Relaxed structures from a DFT study of the gas-phase ligand exchange Ru(EtCp)(dmpd) + AlCl3 → Ru(EtCp)Cl + Al(dmpd)Cl2; dmpd: 2,4-dimethylpentadienyl

They can include metastable forms and fragments. Learned potentials proposed many of the starting structures.

A free molecule (1 Al, 7 C, 2 Cl and 11 H atoms, singlet), relaxed in ωB97X-D3(BJ):
21
pbc="F F F"
Al -0.227 1.783 0.785
C -1.833 0.379 0.373
H -1.763 0.042 1.411
H -2.75 0.917 0.112
C -1.155 -0.303 -0.627
C -1.622 -0.191 -2.054
H -1.735 -1.2 -2.482
H -2.579 0.342 -2.136
H -0.862 0.339 -2.648
C 0.087 -1.01 -0.437
H 0.392 -1.67 -1.255
C 1.032 -0.689 0.504
C 0.825 0.296 1.588
H 1.774 0.574 2.069
H 0.143 -0.075 2.37
C 2.423 -1.244 0.352
H 2.51 -1.94 -0.495
H 2.732 -1.755 1.277
H 3.128 -0.41 0.196
Cl 0.547 2.61 -1.012
Cl -1.068 3.204 2.109

The reactants' complex (1 Al, 14 C, 3 Cl, 20 H and 1 Ru atoms, singlet), relaxed in ωB97X-D3(BJ):
39
pbc="F F F"
Ru 0.428 -0.058 0.295
C 1.396 -0.935 2.045
H 2.368 -1.424 1.93
H 0.723 -1.485 2.703
C 1.428 0.492 2.115
C 2.75 1.22 2.171
H 3.092 1.277 3.217
H 2.682 2.244 1.775
H 3.515 0.668 1.605
C 0.231 1.268 2.013
H 0.375 2.352 1.97
C -1.055 0.803 1.591
C -1.342 -0.591 1.458
H -2.274 -0.83 0.937
H -1.144 -1.262 2.295
C -2.073 1.83 1.155
H -2.76 2.039 1.991
H -2.676 1.441 0.323
H -1.607 2.778 0.848
C -1.876 -0.353 -3.682
H -1.333 0.343 -4.34
H -2.929 -0.378 -4.002
H -1.459 -1.361 -3.827
C -1.768 0.067 -2.213
H -2.297 -0.667 -1.588
H -2.25 1.046 -2.061
C -0.337 0.162 -1.76
C 0.358 1.353 -1.398
H -0.09 2.345 -1.331
C 1.725 1.029 -1.12
H 2.497 1.728 -0.801
C 1.888 -0.369 -1.307
H 2.797 -0.95 -1.162
C 0.62 -0.913 -1.702
H 0.442 -1.939 -2.013
Al 0.056 -2.621 0.509
Cl 1.886 -3.526 -0.191
Cl -0.405 -3.657 2.351
Cl -1.579 -3.166 -0.798

An intermediate (1 Al, 14 C, 3 Cl, 20 H and 1 Ru atoms, singlet), relaxed in ωB97X-D3(BJ):
39
pbc="F F F"
Ru -0.657 -0.188 -0.4
C 1.43 2.486 -0.306
H 0.998 2.977 -1.188
H 2.434 2.918 -0.146
C 1.609 1.022 -0.502
C 2.674 0.39 0.366
H 2.744 -0.696 0.213
H 3.652 0.847 0.136
H 2.473 0.59 1.428
C 1.153 0.269 -1.586
H 1.701 -0.653 -1.809
C -0.054 0.451 -2.367
C -1.089 1.305 -1.926
H -2.031 1.264 -2.482
H -0.899 2.251 -1.424
C -0.241 -0.401 -3.599
H 0.126 0.158 -4.475
H -1.303 -0.625 -3.772
H 0.322 -1.344 -3.547
C 0.04 -1.072 3.34
H 0.523 -0.19 2.894
H 0.714 -1.936 3.232
H -0.075 -0.876 4.416
C -1.319 -1.332 2.696
H -1.801 -2.21 3.163
H -1.991 -0.48 2.877
C -1.264 -1.595 1.218
C -0.189 -2.167 0.5
H 0.78 -2.439 0.914
C -0.575 -2.278 -0.879
H 0.032 -2.707 -1.676
C -1.926 -1.813 -1.004
H -2.519 -1.79 -1.918
C -2.343 -1.355 0.276
H -3.316 -0.933 0.526
Al 0.417 3.007 1.303
Cl 1.435 2.581 3.13
Cl -0.37 4.976 1.218
Cl -1.293 1.589 1.159
